Calculated properties

1. amorphous Ga2O3, O atom (bonded to 3 Ga; 2.92 Å from the defect) at interstitial H (charge +1; as a hydroxyl; nearest metals Ga at 2.4 Å, Ga at 2.4 Å, Ga at 2.6 Å, Ga at 2.7 Å and Ga at 3.4 Å): r2SCAN (remark: not checked against measurements; a learned potential made the glass; without the cell's charged background, about 0.2 eV higher per unit of positive charge; with the core hole its sign may differ) initial-state O 1s binding-energy shift (relative to its element's mean in the defect-free film) 0.51 eV, initial-state O 1s binding-energy shift (relative to the same atom without the defect) 0.02 eV
2. RhSi [Pnma, orthorhombic], Ti impurity, rich limits from the elemental reference phases or the onset of spontaneous vacancy formation, neglecting secondary compound phases: RPBE on r2SCAN geometries (remark: the same calculation in r2SCAN missed its lab check; this route is in doubt) equilibrium activation energy of diffusion by Rh vacancies, from its most stable site (Rh-rich) 6.77 eV, equilibrium activation energy of diffusion by Rh vacancies, from its most stable site (Si-rich) 3.60 eV
3. InGaZnO4 [P2/m, monoclinic], Al-vacancy pair (Al_Zn–V_In), with an ordered cation distribution, In sublattice site surrounded by 6 O at 2.19 Å on average, net spin moment 1 μB when the charge is +1 and 2 μB when it is 0, in a metastable geometry when it is +1: HISS (remark: the same atoms are lower as another defect; may be a broken-symmetry spin state; one charge is never the lowest (negative U); the spin is unsure; the carrier's state changes on the way, so the curve is extrapolated; from an extrapolated curve; such barriers missed their lab check, and real ones can be far lower) classical capture barrier from the configuration-coordinate curves (electron capture at charge +1) 0.32 eV
4. gas-phase ion-pair formation e⁻ + MnCp(CO)2(PH3) → Mn(CO)2(PH3)⁺ + Cp⁻ + e⁻: ωB97M-V//ωB97X-D3(BJ) (remark: not checked against measurements; the double hybrid and the other functionals disagree) thermochemical threshold energy at 0 K 8.21 eV
5. GaN:P (P6₃mc) with [P] = 6.1×10²⁰ cm⁻³ (1.39% of N sites), periodic dopants in charge state q = 0, undoped lattice parameters from r2SCAN, w/o SOC: TASK on r2SCAN geometries (remark: not checked against measurements) band velocity relative to the undoped band's (corrected for the array's band folding, conduction band, at the level that one electron per dopant would reach) 0.99, spectral weight kept by the unfolded band (conduction band, at the level that one electron per dopant would reach) 98 %, share of the band on P (conduction band, at the level that one electron per dopant would reach) 0.5 %, share of the band on the replaced atom before doping (conduction band, at the level that one electron per dopant would reach) 0.9 %
6. (110) surface of silicon with every outermost atom terminated by a single hydrogen atom, etch step H2O2(g) → H2O (near the surface, with no covalent bond to it) + O (on the site's own Si and its neighbour Si), with the surface's Si-Si parted (the first reaction of H2O2 near the Si-Si back bond of (*Si)(*SiH)2SiF), 1.25 nm² slab model: HSE06-D3(BJ)//r2SCAN+rVV10 (remark: its k-points omit Γ, so the gap may be too wide) calculated gap of the thin slab with its surface states (before the step) 2.51 eV, highest occupied level of the slab (before the step, relative to vacuum) -5.70 eV, lowest unoccupied level of the slab (before the step, relative to vacuum) -3.18 eV, calculated gap of the thin slab with its surface states (with the products adsorbed) 2.48 eV
7. amorphous indium-zinc oxide (2:1 In:Zn), Zn atom (bonded to 4 O; 3.51 Å from the defect) at an O vacancy holding one H (charge -1; as H on metal; the missing O was bonded to 2 In and 2 Zn; nearest metals Zn at 1.8 Å, In at 1.8 Å, Zn at 2.3 Å, In at 2.3 Å and Zn at 3.3 Å): HSE06 on r2SCAN geometries (remark: such values missed their lab check; a learned potential made the glass; the structure isn't a minimum in HSE06; it may ionize in a larger cell; metals trap two of the electrons, and in HSE06 such forms are almost never as stable as charge +1) quadrupole coupling C_Q of ⁶⁷Zn 38.8 MHz
8. rock-salt AlN co-doped with 8.33 at.% In and 8.33 at.% Gd (cation basis), relaxed lattice parameters and positions (zero stress), one Al40In4Gd4N48 SQS, no configurational averaging: r2SCAN (remark: the same calculation in r2SCAN+rVV10 missed its lab check) energy relative to the wurtzite phase 483.7 meV per formula unit
9. first-formed intermediate in the aqueous reaction of OH⁻ with the SiGe model cluster Si(OH)3-Ge(SiH3)3 that breaks the silicon–germanium bond, 3 further explicit waters, etchant at 1 mol/L, associative path; at this point: adduct: B3LYP-D4/C-PCM Si-Ge distance (bond to the leaving group) 2.587 Å
10. gas-phase reaction of the precursor Ir(C2H4)(acac) with the co-reactant CH4, giving IrH(C2H4)(acac)(CH3) by oxidative addition, acac: acetylacetonate: ωB97M-V//ωB97X-D3(BJ) (remark: this method missed its lab check on transition metals' reaction enthalpies) reaction enthalpy at 298 K -91.6 kJ/mol, Gibbs energy of reaction at 100 °C and 1 bar -42.3 kJ/mol, Gibbs energy of reaction at 200 °C and 1 bar -29.0 kJ/mol, Gibbs energy of reaction at 300 °C and 1 bar -16.0 kJ/mol, Gibbs energy of reaction at 400 °C and 1 bar -3.2 kJ/mol
11. MoSi2 [I4/mmm, tetragonal], Co impurity, rich limits from the elemental reference phases or the onset of spontaneous vacancy formation, neglecting secondary compound phases: optB86b-vdW on r2SCAN geometries (remark: the same calculation in r2SCAN missed its lab check; may not be converged with the cell's size; this route is in doubt) equilibrium activation energy of diffusion by Mo vacancies, from its most stable site (Mo-rich) 9.63 eV, equilibrium activation energy of diffusion by Si vacancies, from its most stable site (Mo-rich) 2.08 eV, equilibrium activation energy of diffusion by Mo vacancies, from its most stable site (Si-rich) 7.83 eV, equilibrium activation energy of diffusion by Si vacancies, from its most stable site (Si-rich) 4.41 eV
12. zinc-blende AlP [F-43m], interstitial F, charge -1: HSE06 distance from F to Al (the 2 nearest Al) 2.02 Å, distance from F to Al (the 3rd to 4th nearest Al) 2.42 Å, distance from F to P (the nearest P) 2.73 Å, distance from F to P (the 2nd to 5th nearest P) 2.83 Å, distance from F to P (the 6th nearest P) 2.94 Å